La2PdCuGe2 (space group P-6m2) by r2SCAN meta-GGA → volume 22.7 Å³ per atom
CrMoNi$_{10}$ (space group I4/mmm) by PET-OMat-S (machine-learned potential) → bulk modulus 204 GPa
MgCoGa (space group I4mm), same cell size and shape as MgRuGa by DFT (PBEsol) → mean distance to the nearest neighbour 2.538 Å, mean distance from the Co site to its 4 nearest neighbours 2.467 Å
RbCsI2O6 (space group Pm) by r2SCAN meta-GGA → hole mass (harmonic mean over directions) 0.861 m_e, shear modulus (Hill average) 15.29 GPa, Young's modulus (Hill average) 37.98 GPa, Poisson's ratio (Hill average) 0.241, longitudinal speed of sound in a polycrystal 3.060 km/s
Lu$_{4}$C$_{3}$ (space group I-43d) by SCAN (remark: doubtful: it includes the strain energy of another functional's geometry) → formation energy -0.52 eV per atom
Co$_{2}$NbSi$_{2}$ (space group I4/mmm), +2.4% equibiaxial strain in (100) by mBEEF → calculated band gap 0.00 eV
In$_{5}$Al$_{2}$P$_{7}$ (space group R3m) by r2SCAN meta-GGA → formation energy -0.46 eV per atom
ZnPt5 (space group C2/m) by HSE06 hybrid DFT → density of states within about 0.2 eV of the Fermi level 0.642 states/eV per atom